First-principles data

harmonic transition-state theory on rev-vdW-DF2 predicts that the reaction Mo(PF2)2(PF3)3* → Mo(PF2)2(PF3)2* + PF3* on Mo(110) (remark: this method missed its lab check on barriers; the barrier may be too low, as DFT didn't follow the whole path) has a log10 of the backward rate constant in s⁻¹ (300 °C, per site at unit coverages) of 4.1.
harmonic transition-state theory on rev-vdW-DF2 gives the reaction Co(CH2CHCH2)(CO)3* → Co(CH2CHCH)(CO)3* + H* on Co/Si-terminated CoSi(100) precovered with 14.1 Si per nm² (1.56 nm² cell) (remark: this method missed its lab check on clean surfaces' barriers; the surface itself rearranges; an adsorbed state may be short-lived; may be too fast, as any rise to the separated fragments isn't counted) a log10 of the backward rate constant in s⁻¹ (300 °C, per site at unit coverages) of 0.4.
harmonic transition-state theory on RPBE//rev-vdW-DF2 gives the reaction CCN* → CN* + C* on Al-terminated θ-CuAl2(001) (remark: the surface itself rearranges; a lower minimum than the products' lies just after the saddle) a log10 of the backward rate constant in s⁻¹ (300 °C, per site at unit coverages) of 1.7.
harmonic transition-state theory on RPBE//rev-vdW-DF2 predicts that the reaction Si2H6* → 2 SiH3* on Co/Si-terminated CoSi2(110) (remark: it probably has a faster way to split; no saddle was found on the path; a reactant or product has no intact minimum) has a log10 of the backward rate constant in s⁻¹ (300 °C, per site at unit coverages) of 3.5.